compound	space group	system	theory	remark	result	experimental value
Ni2Pt2W(110) surface	C2/m	9.5 Å film	PBEsol	-	surface energy 2.89 J/m²	-
Mg4BC	P3m1	-	PET-OMat-S (machine-learned potential)	-	elastic Debye temperature 578.1 K	-
InS (indium monosulfide)	-	gallium-on-indium substitution (GaIn) in a sheet, 1 in 18	r2SCAN	-	lattice constant a 3.872 Å; height between the outermost atoms 5.167 Å; mean distance from the doped site to its 4 nearest neighbours 2.425 Å; change in area per atom -0.837 %	-
Pb2ZrTiO6	Cm	-	DD-RSH-CAM+SOC	-	calculated widest gap near the Fermi level 4.156 eV; calculated gap between filled and empty levels 4.156 eV	-
Ni4PdPt	F-43m	-	r2SCAN	-	lattice constant a 6.621 Å	-
15R-silicon carbide	R3m	tungsten-on-silicon substitution (WSi) (site 4 of 5), 1 in 35	HSE06	-	calculated widest gap near the Fermi level 1.374 eV; calculated gap between filled and empty levels 1.237 eV; net spin moment of the cell 2 μB; largest spin moment on one atom 0.938 μB	undoped SiC (15R, R3m): band gap 3.0 eV (indirect)
ScNbO4 (scandium niobate)	C2/c	(010) face, 10.5 Å film	r2SCAN	doubtful: the cells may differ in a second way, such as a distortion that only some of them made, so their differences needn't come from the stated change	surface energy 1.07 J/m²	-
Pd3HfSc2Ge3	Amm2	neutral scandium-on-palladium antisite (ScPd) (4-fold site), 36-atom cell	r2SCAN	-	density of states within about 0.4 eV of the Fermi level 0.482 states/eV per atom	-